Relaxed structures from a DFT study of interstitial He at the 1/2⟨110⟩ 60° dislocation in Pt (Fm-3m)

They can include metastable forms and reference structures, such as a clean host or a free molecule. Learned potentials proposed many of the starting structures, and made any amorphous part.

The defect in the dipole's cell (HePt630), relaxed in PBEsol with the first 426 atoms held:
631
Lattice="42.2779 0 -0.6929 1.1936 27.1104 0.6847 0 0 8.3149" pbc="T T T"
Pt 19.886 1.14 -0.294
Pt 40.86 10.074 -0.264
Pt 42.398 12.442 -0.335
Pt 14.929 1.365 -0.198
Pt 28.166 5.28 -0.194
Pt 23.306 5.441 -0.23
Pt 25.012 7.633 -0.173
Pt 39.349 7.726 -0.17
Pt 36.134 9.88 -0.16
Pt 41.211 3.319 -0.053
Pt 33.006 5.25 -0.098
Pt 37.839 5.403 -0.083
Pt 29.799 7.508 -0.136
Pt 34.577 7.553 -0.115
Pt 31.403 9.778 -0.118
Pt 26.667 9.852 -0.117
Pt 39.685 1.034 0.012
Pt 23.578 12.271 -0.046
Pt 20.491 14.74 0.061
Pt 6.497 8.136 0.16
Pt 19.104 19.406 0.208
Pt 20.867 21.591 0.25
Pt 3.283 10.302 0.276
Pt 1.832 7.935 0.397
Pt 19.376 26.111 0.375
Pt 3.902 3.552 0.641
Pt 0.425 5.613 0.55
Pt 2.385 1.282 0.67
Pt 5.384 5.79 0.67
Pt 7.409 1.505 0.841
Pt 22.359 1.022 1.047
Pt 17.409 1.259 1.143
Pt 24.053 3.176 1.091
Pt 40.049 12.33 1.115
Pt 41.607 14.702 1.062
Pt 12.444 1.446 1.191
Pt 19.124 3.394 1.151
Pt 9.064 3.68 1.159
Pt 30.59 5.237 1.244
Pt 25.738 5.352 1.16
Pt 20.866 5.542 1.173
Pt 15.929 5.752 1.247
Pt 27.405 7.556 1.227
Pt 22.625 7.728 1.214
Pt 41.734 7.829 1.162
Pt 38.498 9.97 1.181
Pt 14.135 3.605 1.255
Pt 35.419 5.313 1.308
Pt 40.266 5.507 1.277
Pt 10.762 5.854 1.346
Pt 32.19 7.507 1.269
Pt 36.963 7.631 1.253
Pt 17.899 7.949 1.26
Pt 13.284 8.148 1.343
Pt 29.034 9.793 1.27
Pt 33.769 9.811 1.255
Pt 24.306 9.941 1.27
Pt 19.616 10.17 1.302
Pt 42.171 1.156 1.377
Pt 38.747 3.204 1.353
Pt 8.763 8.133 1.436
Pt 14.958 10.408 1.369
Pt 21.236 12.392 1.36
Pt 16.558 12.638 1.411
Pt 22.828 14.614 1.423
Pt 2.049 26.11 1.411
Pt 7.009 26.345 1.436
Pt 10.299 10.499 1.458
Pt 11.866 12.784 1.473
Pt 18.149 14.861 1.467
Pt 13.451 15.044 1.499
Pt 8.742 15.061 1.545
Pt 19.773 17.083 1.526
Pt 15.062 17.283 1.539
Pt 10.327 17.362 1.539
Pt 7.154 19.589 1.536
Pt 3.893 21.74 1.505
Pt 8.726 21.892 1.52
Pt 5.439 24.047 1.453
Pt 5.625 10.413 1.583
Pt 7.17 12.741 1.56
Pt 4.032 14.919 1.631
Pt 5.595 17.263 1.58
Pt 2.381 19.417 1.591
Pt 16.719 19.502 1.596
Pt 11.931 19.631 1.558
Pt 13.566 21.857 1.617
Pt 10.327 24.161 1.561
Pt 4.186 8.041 1.68
Pt 0.937 10.184 1.742
Pt 2.468 12.557 1.679
Pt 0.869 17.07 1.684
Pt 18.426 21.693 1.653
Pt 20.14 23.853 1.695
Pt 15.229 24.049 1.711
Pt 21.849 25.993 1.715
Pt 11.971 26.372 1.709
Pt 16.908 26.219 1.792
Pt 2.878 5.714 1.933
Pt 1.406 3.435 2.005
Pt 4.893 1.414 2.082
Pt 6.46 3.672 2.175
Pt 42.398 12.442 2.437
Pt 19.886 1.14 2.478
Pt 9.943 1.492 2.474
Pt 21.594 3.28 2.498
Pt 23.306 5.441 2.541
Pt 40.859 10.074 2.507
Pt 14.929 1.365 2.573
Pt 16.637 3.508 2.587
Pt 28.166 5.28 2.577
Pt 18.411 5.65 2.59
Pt 8.079 5.824 2.644
Pt 29.799 7.508 2.636
Pt 25.012 7.633 2.599
Pt 39.349 7.726 2.602
Pt 20.252 7.835 2.617
Pt 36.134 9.88 2.612
Pt 41.211 3.319 2.719
Pt 11.615 3.668 2.662
Pt 33.006 5.25 2.674
Pt 37.839 5.403 2.688
Pt 13.394 5.828 2.683
Pt 34.577 7.553 2.657
Pt 15.576 8.061 2.684
Pt 31.403 9.778 2.654
Pt 26.667 9.852 2.654
Pt 21.955 10.049 2.667
Pt 17.285 10.295 2.717
Pt 23.578 12.271 2.726
Pt 39.685 1.034 2.783
Pt 11.017 8.177 2.773
Pt 12.629 10.482 2.798
Pt 18.898 12.518 2.77
Pt 14.214 12.732 2.826
Pt 20.491 14.74 2.833
Pt 2.986 23.939 2.84
Pt 4.534 26.236 2.789
Pt 6.497 8.136 2.932
Pt 7.97 10.47 2.898
Pt 9.519 12.784 2.899
Pt 15.803 14.967 2.87
Pt 11.096 15.078 2.904
Pt 17.423 17.193 2.923
Pt 7.96 17.331 2.938
Pt 12.695 17.344 2.923
Pt 4.767 19.512 2.939
Pt 9.541 19.634 2.925
Pt 1.466 21.637 2.916
Pt 6.312 21.83 2.886
Pt 11.142 21.902 2.95
Pt 7.883 24.131 2.87
Pt 9.486 26.403 2.935
Pt 3.283 10.302 3.048
Pt 4.817 12.664 3.001
Pt 6.387 15.004 2.968
Pt 3.231 17.173 3.01
Pt 19.104 19.406 2.98
Pt 14.325 19.58 2.967
Pt 20.867 21.591 3.021
Pt 15.994 21.783 3.035
Pt 12.779 24.121 3.044
Pt 1.679 14.814 3.077
Pt 17.681 23.958 3.103
Pt 19.376 26.111 3.147
Pt 1.832 7.935 3.169
Pt 14.443 26.308 3.173
Pt 0.425 5.613 3.322
Pt 2.385 1.282 3.441
Pt 3.902 3.552 3.412
Pt 5.385 5.79 3.442
Pt 7.409 1.505 3.613
Pt 22.359 1.022 3.818
Pt 41.607 14.702 3.833
Pt 17.409 1.259 3.915
Pt 24.053 3.176 3.863
Pt 19.124 3.394 3.923
Pt 9.064 3.68 3.931
Pt 25.738 5.352 3.931
Pt 20.866 5.543 3.944
Pt 41.734 7.829 3.933
Pt 40.049 12.33 3.886
Pt 12.444 1.446 3.963
Pt 14.135 3.605 4.027
Pt 30.59 5.237 4.016
Pt 40.266 5.507 4.048
Pt 15.929 5.752 4.018
Pt 32.19 7.507 4.04
Pt 27.405 7.556 3.998
Pt 36.963 7.631 4.025
Pt 22.625 7.728 3.986
Pt 17.9 7.949 4.032
Pt 29.034 9.793 4.042
Pt 33.769 9.811 4.026
Pt 24.306 9.941 4.042
Pt 38.498 9.97 3.953
Pt 42.171 1.156 4.149
Pt 38.747 3.204 4.125
Pt 35.419 5.313 4.079
Pt 10.763 5.854 4.118
Pt 13.284 8.148 4.114
Pt 19.616 10.17 4.074
Pt 14.958 10.408 4.14
Pt 21.236 12.392 4.132
Pt 8.763 8.133 4.208
Pt 10.299 10.499 4.23
Pt 16.558 12.638 4.183
Pt 11.866 12.784 4.245
Pt 22.828 14.614 4.195
Pt 18.149 14.861 4.239
Pt 5.439 24.047 4.225
Pt 2.049 26.11 4.182
Pt 7.009 26.345 4.208
Pt 7.17 12.741 4.331
Pt 13.451 15.044 4.271
Pt 8.742 15.061 4.316
Pt 19.773 17.083 4.298
Pt 15.062 17.283 4.311
Pt 10.327 17.362 4.311
Pt 7.153 19.589 4.308
Pt 11.931 19.631 4.33
Pt 3.893 21.74 4.277
Pt 8.726 21.892 4.292
Pt 10.327 24.161 4.332
Pt 5.625 10.413 4.355
Pt 2.468 12.557 4.45
Pt 4.032 14.919 4.403
Pt 5.595 17.263 4.352
Pt 2.381 19.417 4.362
Pt 16.719 19.502 4.367
Pt 18.426 21.693 4.425
Pt 13.566 21.857 4.389
Pt 4.186 8.041 4.452
Pt 0.937 10.184 4.514
Pt 0.869 17.07 4.456
Pt 20.14 23.853 4.467
Pt 15.229 24.049 4.482
Pt 21.849 25.992 4.487
Pt 11.971 26.372 4.48
Pt 16.908 26.219 4.564
Pt 2.878 5.714 4.705
Pt 1.406 3.435 4.777
Pt 4.894 1.414 4.854
Pt 6.46 3.672 4.947
Pt 19.886 1.14 5.25
Pt 9.943 1.492 5.246
Pt 42.398 12.442 5.208
Pt 14.929 1.365 5.345
Pt 21.594 3.28 5.27
Pt 28.166 5.28 5.349
Pt 23.306 5.441 5.313
Pt 40.859 10.074 5.279
Pt 16.638 3.508 5.359
Pt 11.615 3.668 5.433
Pt 33.006 5.25 5.445
Pt 18.412 5.65 5.362
Pt 8.079 5.824 5.416
Pt 29.799 7.508 5.408
Pt 25.012 7.633 5.37
Pt 34.577 7.553 5.428
Pt 39.349 7.726 5.373
Pt 20.252 7.835 5.389
Pt 31.403 9.778 5.425
Pt 26.667 9.852 5.426
Pt 36.134 9.88 5.384
Pt 21.955 10.049 5.439
Pt 41.211 3.319 5.491
Pt 37.839 5.403 5.46
Pt 13.394 5.828 5.455
Pt 15.576 8.061 5.456
Pt 11.017 8.177 5.545
Pt 17.285 10.295 5.489
Pt 23.578 12.271 5.498
Pt 18.898 12.518 5.542
Pt 39.685 1.034 5.555
Pt 12.629 10.482 5.569
Pt 14.214 12.732 5.597
Pt 20.491 14.74 5.604
Pt 15.803 14.967 5.641
Pt 2.986 23.939 5.612
Pt 7.883 24.131 5.642
Pt 4.534 26.236 5.56
Pt 6.497 8.136 5.703
Pt 7.97 10.47 5.67
Pt 9.519 12.784 5.67
Pt 6.387 15.004 5.739
Pt 11.096 15.078 5.675
Pt 17.423 17.193 5.695
Pt 7.96 17.331 5.71
Pt 12.695 17.344 5.695
Pt 4.767 19.512 5.711
Pt 9.541 19.634 5.697
Pt 14.325 19.58 5.739
Pt 1.465 21.637 5.688
Pt 6.312 21.83 5.658
Pt 11.142 21.902 5.722
Pt 9.486 26.403 5.706
Pt 3.283 10.302 5.819
Pt 4.817 12.664 5.772
Pt 1.679 14.814 5.848
Pt 3.231 17.173 5.782
Pt 19.104 19.406 5.751
Pt 20.867 21.591 5.793
Pt 15.994 21.783 5.807
Pt 12.779 24.121 5.815
Pt 1.832 7.935 5.94
Pt 17.68 23.958 5.875
Pt 19.376 26.111 5.919
Pt 14.443 26.308 5.944
Pt 0.425 5.613 6.093
Pt 2.385 1.282 6.213
Pt 3.902 3.552 6.184
Pt 5.385 5.79 6.213
Pt 7.409 1.505 6.384
Pt 22.359 1.022 6.59
Pt 24.053 3.176 6.634
Pt 41.607 14.702 6.605
Pt 17.409 1.259 6.687
Pt 12.444 1.446 6.735
Pt 19.124 3.394 6.695
Pt 9.064 3.68 6.702
Pt 25.738 5.352 6.703
Pt 20.866 5.543 6.716
Pt 41.734 7.829 6.705
Pt 38.498 9.97 6.725
Pt 40.049 12.33 6.658
Pt 14.135 3.605 6.798
Pt 30.59 5.237 6.788
Pt 40.266 5.507 6.82
Pt 15.929 5.752 6.79
Pt 32.19 7.507 6.812
Pt 27.405 7.556 6.77
Pt 36.963 7.631 6.797
Pt 22.625 7.728 6.758
Pt 17.9 7.949 6.803
Pt 29.034 9.793 6.814
Pt 33.769 9.811 6.798
Pt 24.306 9.941 6.814
Pt 19.616 10.17 6.846
Pt 42.171 1.156 6.921
Pt 38.747 3.204 6.897
Pt 35.419 5.313 6.851
Pt 10.762 5.854 6.889
Pt 13.284 8.148 6.886
Pt 14.958 10.408 6.912
Pt 21.236 12.392 6.904
Pt 8.763 8.133 6.98
Pt 10.299 10.499 7.002
Pt 16.558 12.638 6.954
Pt 11.866 12.784 7.017
Pt 22.828 14.614 6.966
Pt 18.149 14.861 7.011
Pt 13.451 15.044 7.042
Pt 3.893 21.74 7.048
Pt 5.439 24.047 6.996
Pt 2.049 26.11 6.954
Pt 7.009 26.345 6.979
Pt 5.625 10.413 7.126
Pt 7.17 12.741 7.103
Pt 8.742 15.061 7.088
Pt 19.773 17.083 7.07
Pt 5.595 17.263 7.123
Pt 15.062 17.283 7.083
Pt 10.327 17.362 7.083
Pt 2.381 19.417 7.134
Pt 16.719 19.502 7.139
Pt 7.153 19.589 7.08
Pt 11.931 19.631 7.101
Pt 8.726 21.892 7.063
Pt 10.327 24.161 7.104
Pt 4.186 8.041 7.224
Pt 2.468 12.557 7.222
Pt 4.032 14.919 7.174
Pt 0.869 17.07 7.227
Pt 18.426 21.693 7.196
Pt 13.566 21.857 7.16
Pt 20.14 23.853 7.239
Pt 0.937 10.184 7.286
Pt 15.229 24.049 7.254
Pt 21.849 25.992 7.259
Pt 16.908 26.219 7.336
Pt 11.971 26.372 7.252
Pt 1.406 3.435 7.549
Pt 2.878 5.714 7.477
Pt 4.893 1.414 7.625
Pt 6.46 3.672 7.718
Pt 9.943 1.492 8.018
Pt 21.594 3.28 8.042
Pt 16.637 3.508 8.131
Pt 18.411 5.65 8.134
Pt 11.615 3.668 8.205
Pt 8.079 5.824 8.187
Pt 13.393 5.828 8.227
Pt 20.252 7.835 8.16
Pt 15.576 8.061 8.227
Pt 21.955 10.049 8.211
Pt 11.017 8.177 8.317
Pt 17.285 10.295 8.261
Pt 12.629 10.482 8.341
Pt 18.898 12.518 8.314
Pt 4.533 26.236 8.332
Pt 7.97 10.47 8.442
Pt 14.214 12.732 8.369
Pt 9.519 12.784 8.442
Pt 15.803 14.967 8.413
Pt 11.096 15.078 8.447
Pt 6.312 21.83 8.429
Pt 2.986 23.939 8.384
Pt 7.883 24.131 8.414
Pt 4.817 12.664 8.544
Pt 6.387 15.004 8.511
Pt 17.423 17.193 8.467
Pt 7.96 17.331 8.482
Pt 12.695 17.344 8.467
Pt 4.767 19.512 8.483
Pt 9.541 19.634 8.468
Pt 14.325 19.58 8.511
Pt 1.465 21.637 8.46
Pt 11.142 21.902 8.493
Pt 9.485 26.403 8.478
Pt 1.679 14.814 8.62
Pt 3.231 17.173 8.554
Pt 15.994 21.783 8.578
Pt 17.68 23.958 8.647
Pt 12.779 24.121 8.587
Pt 14.443 26.308 8.716
Pt 24.835 0.925 -0.362
Pt 26.512 3.085 -0.264
Pt 39.262 14.587 -0.265
Pt 29.784 0.721 -0.191
Pt 37.699 12.223 -0.215
Pt 31.398 2.972 -0.116
Pt 28.275 12.088 -0.078
Pt 32.989 12.069 -0.125
Pt 29.862 14.342 -0.057
Pt 34.568 14.385 -0.149
Pt 34.723 0.823 -0.02
Pt 36.289 3.108 -0.037
Pt 25.169 14.491 0.008
Pt 31.432 16.613 -0.049
Pt 26.766 16.717 0.045
Pt 22.109 16.955 0.115
Pt 28.429 18.975 0.072
Pt 31.129 21.281 0.12
Pt 23.801 19.172 0.154
Pt 25.698 21.392 0.173
Pt 27.573 23.57 0.194
Pt 22.605 23.752 0.274
Pt 29.316 25.682 0.287
Pt 24.329 25.892 0.283
Pt 32.78 23.391 0.553
Pt 34.353 25.653 0.642
Pt 39.366 25.884 0.731
Pt 36.457 21.351 0.804
Pt 37.873 23.627 0.761
Pt 42.805 23.825 0.777
Pt 41.313 21.531 0.855
Pt 39.907 19.201 1.001
Pt 27.314 0.824 1.068
Pt 38.446 16.841 1.125
Pt 28.965 3.001 1.196
Pt 35.346 12.134 1.222
Pt 36.916 14.479 1.18
Pt 35.227 19.003 1.191
Pt 32.256 0.744 1.304
Pt 33.839 3.022 1.323
Pt 30.631 12.054 1.288
Pt 25.923 12.165 1.324
Pt 32.214 14.332 1.287
Pt 33.774 16.627 1.261
Pt 37.218 0.938 1.39
Pt 27.514 14.395 1.362
Pt 29.096 16.64 1.386
Pt 30.705 18.93 1.384
Pt 24.441 16.831 1.469
Pt 26.116 19.06 1.499
Pt 28.036 21.281 1.49
Pt 21.461 19.289 1.573
Pt 23.279 21.485 1.597
Pt 30.164 23.462 1.577
Pt 25.086 23.653 1.616
Pt 26.821 25.791 1.639
Pt 31.868 25.594 1.883
Pt 33.988 21.286 2.036
Pt 35.394 23.533 2.077
Pt 36.893 25.787 2.093
Pt 41.854 25.994 2.118
Pt 38.892 21.434 2.246
Pt 40.35 23.722 2.167
Pt 42.277 19.312 2.329
Pt 24.838 0.924 2.41
Pt 40.793 16.956 2.44
Pt 26.515 3.083 2.509
Pt 39.262 14.587 2.507
Pt 37.554 19.096 2.465
Pt 29.797 0.726 2.582
Pt 32.989 12.069 2.648
Pt 37.699 12.224 2.557
Pt 34.567 14.384 2.625
Pt 36.107 16.732 2.586
Pt 31.401 2.977 2.657
Pt 36.29 3.108 2.737
Pt 28.275 12.086 2.693
Pt 29.862 14.337 2.714
Pt 31.432 16.61 2.719
Pt 32.957 18.917 2.675
Pt 34.741 0.836 2.755
Pt 25.17 14.494 2.779
Pt 26.769 16.721 2.817
Pt 28.416 18.959 2.845
Pt 30.278 21.162 2.79
Pt 22.11 16.955 2.887
Pt 23.799 19.169 2.928
Pt 25.66 21.383 2.961
Pt 27.596 23.549 2.957
Pt 22.608 23.751 3.043
Pt 29.337 25.676 3.057
Pt 24.33 25.892 3.054
Pt 32.882 23.442 3.301
Pt 34.406 25.699 3.418
Pt 37.891 23.634 3.535
Pt 42.808 23.826 3.549
Pt 39.378 25.888 3.506
Pt 36.474 21.36 3.573
Pt 41.319 21.531 3.628
Pt 27.318 0.813 3.838
Pt 39.905 19.203 3.774
He 32.087 21.172 3.784
Pt 38.446 16.843 3.898
Pt 28.964 2.999 3.968
Pt 35.346 12.134 3.995
Pt 36.916 14.479 3.953
Pt 33.77 16.637 4.042
Pt 35.228 18.999 3.959
Pt 32.246 0.736 4.082
Pt 33.837 3.02 4.098
Pt 30.631 12.053 4.06
Pt 25.922 12.165 4.095
Pt 32.212 14.337 4.059
Pt 27.511 14.391 4.134
Pt 37.213 0.935 4.167
Pt 29.095 16.625 4.16
Pt 24.442 16.831 4.242
Pt 30.701 18.915 4.177
Pt 26.12 19.062 4.279
Pt 21.461 19.288 4.345
Pt 28.048 21.291 4.332
Pt 30.154 23.425 4.327
Pt 23.268 21.485 4.376
Pt 25.081 23.655 4.385
Pt 26.821 25.786 4.404
Pt 31.849 25.565 4.658
Pt 34.09 21.271 4.882
Pt 35.382 23.544 4.856
Pt 40.347 23.72 4.942
Pt 36.879 25.784 4.874
Pt 41.852 25.993 4.892
Pt 38.887 21.435 5.019
Pt 42.277 19.312 5.1
Pt 24.835 0.924 5.179
Pt 40.793 16.956 5.211
Pt 37.549 19.101 5.242
Pt 26.514 3.083 5.278
Pt 37.7 12.223 5.328
Pt 39.262 14.587 5.278
Pt 29.781 0.714 5.353
Pt 31.396 2.97 5.429
Pt 32.989 12.072 5.418
Pt 34.566 14.389 5.396
Pt 36.107 16.736 5.359
Pt 34.707 0.811 5.526
Pt 36.284 3.103 5.509
Pt 28.275 12.086 5.466
Pt 29.863 14.338 5.487
Pt 31.436 16.619 5.489
Pt 32.941 18.964 5.455
Pt 25.17 14.494 5.552
Pt 26.77 16.723 5.589
Pt 28.433 18.977 5.623
Pt 22.11 16.956 5.659
Pt 23.803 19.172 5.701
Pt 30.518 21.228 5.747
Pt 25.675 21.387 5.728
Pt 27.563 23.553 5.735
Pt 22.602 23.75 5.816
Pt 29.311 25.665 5.83
Pt 24.325 25.892 5.824
Pt 32.638 23.252 6.04
Pt 34.3 25.615 6.186
Pt 37.863 23.626 6.306
Pt 42.805 23.825 6.321
Pt 39.361 25.883 6.278
Pt 36.452 21.35 6.382
Pt 41.313 21.531 6.401
Pt 39.906 19.202 6.544
Pt 27.306 0.823 6.61
Pt 28.963 2.999 6.739
Pt 36.917 14.479 6.723
Pt 38.447 16.842 6.668
Pt 35.212 19.014 6.741
Pt 32.236 0.721 6.847
Pt 30.632 12.056 6.832
Pt 35.346 12.135 6.765
Pt 32.214 14.339 6.83
Pt 33.77 16.646 6.812
Pt 37.199 0.927 6.935
Pt 33.834 3.015 6.866
Pt 25.924 12.165 6.867
Pt 27.515 14.397 6.905
Pt 29.098 16.642 6.93
Pt 24.442 16.832 7.012
Pt 30.707 18.924 6.955
Pt 26.13 19.067 7.048
Pt 21.463 19.291 7.116
Pt 28.135 21.304 7.104
Pt 23.279 21.486 7.15
Pt 30.072 23.434 7.16
Pt 25.068 23.654 7.158
Pt 26.809 25.79 7.176
Pt 31.821 25.551 7.42
Pt 33.864 21.308 7.592
Pt 35.338 23.513 7.617
Pt 36.849 25.768 7.637
Pt 40.339 23.721 7.71
Pt 41.847 25.992 7.662
Pt 38.882 21.433 7.788
Pt 42.277 19.313 7.872
Pt 40.794 16.956 7.982
Pt 37.55 19.095 8.009
Pt 36.107 16.735 8.126
Pt 32.941 18.946 8.24
